Calculated properties

Task: estimate the LDA result for In$_4$GaSb$_3$As$_2$ (space group Cm).
Answer: E$_{form}$ -0.14 eV per atom

Q: What does PET-MAD-S 1.6 (machine-learned potential) give for neutral V$_{Al}$ in GaAl (space group C2/m) (36-atom cell, Al-rich)?
A: The formation enthalpy is 0.07 eV.

Q: What does GGA-PBE give for Ni$_4$InSb (space group P$\bar{6}$m2)?
A: The bulk elastic modulus is 144 GPa.

Task: estimate the r2SCAN+D3(BJ) result for Na$_2$TiO$_3$ (space group C2/c) (remark: doubtful: it includes the strain energy of another functional's geometry).
Answer: E$_{form}$ -2.72 eV per atom
Experiment gives Na2TiO3 (phase not stated) a formation enthalpy of -380 kcal/mol, or -2.746 eV/atom (298 K).

Task: estimate the GW (G0W0 from PBEsol) result for zirconium(IV) chloride (ZrCl$_4$) (space group P2/c).
Answer: calculated band gap E$_g$ 5.92 eV

Q: What does GGA-PBEsol give for SnSiGe$_2$ (space group Pmn2$_1$)?
A: The mean density of states in a window of roughly ±0.4 eV centred on E$_F$ is 0.057 states/eV per atom.

Q: What does SCAN give for a (010) slab of YScInN$_3$ (about 7 Å thick (on the ordered crystal's own axes))?
A: The IP is 4.05 eV.

Task: estimate the HSE06@PBE result for a sheet of In2SeS (space group R3m) (4 layers) (remark: doubtful).
Answer: electron affinity 4.32 eV

Task: estimate the SCAN result for neutral V$_{Cr}$ (site 2 of 3) in dichromium trisulfide (Cr$_2$S$_3$) (space group R$\bar{3}$) (30-atom cell, Cr-rich) (remark: doubtful: it includes the strain energy of another functional's geometry).
Answer: formation enthalpy 4.16 eV

Task: estimate the GGA-PBEsol result for neutral Ba$_{i}$ in BaPd$_2$As$_2$ (space group P2/m) (30-atom cell).
Answer: mean density of states in a window of roughly ±0.4 eV centred on E$_F$ 0.404 states/eV per atom

Task: estimate the GGA-PBE result for La$_2$FeCoSi$_2$ (space group P$\bar{4}$m2) (remark: doubtful: the average over energy may be far from the value at the Fermi level itself, and can even change the other way).
Answer: mean density of states in a window of roughly ±0.4 eV centred on E$_F$ 0.654 states/eV per atom

Task: estimate the PET-OMat-S+D3(BJ) (machine-learned potential) result for vanadium incorporated on the Mo sublattice (site 1 of 3) in MoSTe (space group Cm) (1 in 9).
Answer: ΔE$_{sub}$ -0.16 eV

Q: What does r²SCAN give for neutral V$_{Al}$ (site 3 of 3) in Al$_6$P$_5$N (space group P31m) (36-atom cell)?
A: The maximum atomic displacement in the host lattice is 0.997 angstrom.

Q: What does r²SCAN give for the orthorhombic nickel monogermanide(001) surface (space group Pnma) (8.6 Å film)?
A: The WF is 4.62 eV.

Task: estimate the GGA-PBE result for the (110) surface of RuIrCo3 (space group I4mm) (7.4 Å film).
Answer: net magnetic moment μ 0.93 μB/atom

Task: estimate the MACE-MPA-0 (machine-learned potential) result for TaAg$_3$ (space group I4/mmm).
Answer: V/N 17.6 Å^3/atom